DFT results

- CoCuIn in I4mm, at 12 GPa: HSE electronic DOS in a window of about ±0.2 eV centered on the Fermi energy 0.254 states/eV per atom, average Fermi velocity 8.073 10⁵ m/s
- tetragonal NiMnCoFe3 in P4mm: PET-OMat-S (machine-learned potential) formation enthalpy 0.05 eV per atom